Calculated properties

compound & system & functional & remark & thermochemical threshold energy at 0 K [eV] \\
\hline
gas-phase dissociative electron attachment e⁻ + Mo(Me-amd) → Mo + Me-amd⁻ & Me-amd: N,N'-dimethylacetamidinato & PBE0-D3(BJ)//ωB97X-D3(BJ) & not checked against measurements & 0.98 \\
reaction CH3F(g) + e⁻ → CH3⁺(g) + F⁻(g) + e⁻ & - & CCSD(T)//ωB97X-D3(BJ) & not checked against measurements & 11.13 \\
gas-phase dissociative electron attachment e⁻ + TaEt → Ta⁻ + C2H5 & - & PBE0-D3(BJ)//ωB97X-D3(BJ) & not checked against measurements; an atom's spin-orbit lowering may be too small & 2.19 \\
the gas-phase ion-pair formation e⁻ + CF3CH=CHF → CF3CHCH⁺ + F⁻ + e⁻ & parent molecule: (E)-1,3,3,3-tetrafluoropropene & B2GP-PLYP-D3(BJ)//ωB97X-D3(BJ) & not checked against measurements & 11.19 \\
gas-phase dissociative electron attachment e⁻ + SiH(NHtBu) → SiH⁻ + NHtBu & - & r²SCAN-D4//ωB97X-D3(BJ) & not checked against measurements & 2.68 \\
dissociative electron attachment to gas-phase InH(OH) yielding H⁻ and In(OH) & - & r²SCAN-D4//ωB97X-D3(BJ) & not checked against measurements & 0.34 \\
the gas-phase dissociative ionization e⁻ + Ti(vinyl)4 → Ti(vinyl)3 + C2H3⁺ + 2 e⁻ & - & PBE0-D3(BJ)//ωB97X-D3(BJ) & not checked against measurements & 11.24 \\
the gas-phase dissociative ionization e⁻ + TaH2Cl2 → TaHCl2⁺ + H + 2 e⁻ & - & r²SCAN-D4//ωB97X-D3(BJ) & not checked against measurements & 10.70 \\
the gas-phase ion-pair formation e⁻ + Al(CH2SiMe3)Cl2 → Al(CH2SiMe3)Cl⁺ (rearranged) + Cl⁻ + e⁻ & - & PBE0-D3(BJ)//ωB97X-D3(BJ) & not checked against measurements & 7.73 \\
the gas-phase dissociative electron attachment e⁻ + VO(OiPr)3 → V(OiPr)3 + O⁻ & - & PBE0-D3(BJ)//ωB97X-D3(BJ) & not checked against measurements & 4.57 \\
gas-phase ion-pair formation e⁻ + SnMe3(SiH3) → SnMe3⁺ + SiH3⁻ + e⁻ & - & r²SCAN-D4//ωB97X-D3(BJ) & not checked against measurements & 7.79 \\
reaction MoBr4(g) + e⁻ → MoBr3⁺(g) + Br⁻(g) + e⁻ & - & CCSD(T)//ωB97X-D3(BJ) & not checked against measurements & 8.19 \\